crystal & space group & system & theory & remark & result \\
\hline
Ta$_2$PtPd & Cmmm & - & optB88-vdW & doubtful: it includes the strain energy of another functional's geometry & formation energy per atom -0.47 eV per atom \\
LiInS2 & P-4m2 & - & DFT (PBEsol) & - & formation energy per atom -0.95 eV per atom \\
CaBi$_2$ZrO$_6$ & R3 & at 6 GPa & r2SCAN0 & - & theoretical E$_{gap}$ 5.21 eV \\
Pb$_3$FeNb$_2$O$_9$ & P$\bar{3}$m1 & - & MS0 & doubtful: it includes the strain energy of another functional's geometry & formation energy per atom -1.94 eV per atom \\